Computed values

| Formula | Space group | System | Method | Result |
|---|---|---|---|---|
| hexagonal LiO | - | uniaxially strained by +0.5% along [11-20] | GGA-PBEsol | E_strain 0.020 meV atom⁻¹; uniaxial tensile stress (negative in compression) 0.762 GPa |
| monoclinic BaBiO3 | C2/m | +2% biaxial strain in the (100) plane | GGA-PBE | E_strain 8.487 meV atom⁻¹; half-trace of the in-plane stress tensor (compression negative) 3.998 GPa; density of states within about 0.2 eV of the Fermi energy 0.038 states/eV per atom |
| trigonal Cd2 Se1 Te1 | P3m1, #156 | (0001) plane strained biaxially by +2.4%, remaining dimensions unchanged | PET-OMAD-S+D3(BJ) (machine-learned potential) | E_strain 11.31 meV atom⁻¹; half-trace of the in-plane stress tensor (compression negative) 2.380 GPa |
| tetragonal Ge1 S4 Sn1 | I-4, #82 | uniaxial ε_[100] = +2.4%, ε_⊥ = 0 | GGA-PBEsol | E_strain 1.126 meV atom⁻¹; uniaxial tensile stress (negative in compression) 0.703 GPa |